Computed values

At the DFT-r2SCAN level, GaPt4Y4 (C2/m, #12) shows a density of states within about 0.2 eV of the Fermi level of 0.567 states/eV per atom, a shear modulus (Hill average) of 28.74 GPa, a Young's modulus (Hill average) of 79.34 GPa, a Poisson's ratio (Hill average) of 0.381, a longitudinal speed of sound in a polycrystal of 3.806 km/s and a transverse speed of sound in a polycrystal of 1.671 km/s.

At the rMGGAC level, NaO2Ta (P63/mmc, #194) shows a computed smallest direct gap of 2.078 eV.

According to MACE-MPA-0 (machine-learned potential), Co2NiPt (Pmma, #51) has a bulk modulus of 225 GPa.

According to DFT-r2SCAN, FeIrNiV (Pmmm, #47) (+1% (001) biaxial strain) (remark: doubtful) has a volume of 13 Å³/atom.

According to SevenNet-l3i5 (machine-learned potential), Sc5Hf3As8 (R-3m) has a shear modulus (Hill average) of 42.09 GPa, a Young's modulus (Hill average) of 109.7 GPa, an elastic constant C11 of 147.3 GPa, an elastic constant C12 of 63.08 GPa, an elastic constant C13 of 67.77 GPa and an elastic constant C33 of 140.7 GPa.

According to DFT-PBEsol, Ni7W (Fm-3m, #225) (remark: doubtful) has a largest spin moment on one atom of 0.010 μB, a spin polarisation near the Fermi level of -18.84 %, a shear modulus (Hill average) of 106.8 GPa, a Young's modulus (Hill average) of 279.6 GPa, an elastic constant C11 of 332.1 GPa and an elastic constant C12 of 200.7 GPa.

At the DFT-PBEsol level, Ba3Bi2Se7 (I4/mmm, #139) shows a density of states within about 0.4 eV of the Fermi level of 0.520 states/eV per atom.

According to DFT-PBEsol, Ti4Te5S (C2/m) has an energy of formation of -0.9 eV/atom.

According to MACE-MPA-0 (machine-learned potential), Al4NiRu2 (R-3m, #166) has an elastic constant C44 of 65.74 GPa, a Poisson's ratio (Hill average) of 0.307, a longitudinal speed of sound in a polycrystal of 6.525 km/s, a transverse speed of sound in a polycrystal of 3.446 km/s and an elastic Debye temperature of 471.6 K.

At the MACE-MPA-0 (machine-learned potential) level, WOs3 (Pmmn) shows a lowest optical phonon at the zone centre (negative if imaginary) of 99.19 cm⁻¹.

According to DFT-PBEsol, BiS4Tl2Y (P2/m, #10) (remark: without LO-TO splitting) has a top optical phonon of 264 cm-1.

At the DFT-HSE06 level, AgAuPd6Zn4 (I4/mmm, #139) (remark: doubtful: it includes the strain energy of another functional's geometry) shows an energy of formation of -0.6 eV/atom.

According to DFT-PBEsol, cristobalite O2Si (P41212, #92) has a computed band gap of 5.5 eV. Measurements on O2Si (amorphous) find a band gap of 9.3 eV (photoconductivity).

At the LDA+U level, ReO3-type O3U shows an energy relative to the P212121 structure of 42.14 meV/atom.

According to LAK, PtY3Zn2 (P-3m1, #164) has a computed band gap of 0.0 eV.

According to PET-MAD-S 1.6 (machine-learned potential), CuNbO3 (C2/m, #12) (ε_[001] = +1.5%, uniaxial) has an energy relative to the unstrained cell of 0.712 meV/atom and a uniaxial stress, positive in tension of 1.083 GPa.

At the SevenNet-0+D3(BJ) (machine-learned potential) level, C5H4I2OS2 (C2/c, #15) shows a shear modulus (Hill average) of 6.21 GPa, a Young's modulus (Hill average) of 16.49 GPa and a Poisson's ratio (Hill average) of 0.328.

At the DFT-PBEsol level, CsGaSe2 (C2/c, #15) shows a transverse speed of sound in a polycrystal of 1.246 km/s and an elastic Debye temperature of 128.5 K.

According to DFT-r2SCAN, Mg2Ni (Fm-3m) has a lowest optical phonon at the zone centre (negative if imaginary) of 211.2 cm⁻¹.

At the optB88-vdW level, AlMo3 (Fm-3m, #225) shows a density of states within about 0.2 eV of the Fermi level of 0.821 states/eV per atom and a mean Fermi velocity of 4.549 10⁵ m/s.

At the DFT-r2SCAN level, FeHZr (Pmma, #51) shows an energy of formation of -0.2 eV/atom.

At the DFT-r2SCAN level, AlAsIn2P2 (I4/mmm, #139) (remark: without LO-TO splitting) shows a top optical phonon of 240 cm-1.

According to PET-OMat-S (machine-learned potential), BaGeRhSr (R3m, #160) has an energy of formation of -0.5 eV/atom.

At the rVV10 level, C4H21NO6 (P21/m, #11) (at 2 GPa) (remark: doubtful: two programs disagree under rVV10) shows a hole mass (harmonic mean over directions) of 3.675 m_e.